First-principles data

When Mo2ZrN (space group Cmmm) (on the lattice of Hf2ZrN) is calculated with HSE, the theoretical band gap is 0.00 eV.
When Ga6P2As3Sb (space group P-4m2, No. 115) (ε_biax = +3% in the (001) plane) is calculated with r²SCAN, the theoretical band gap is 0.72 eV.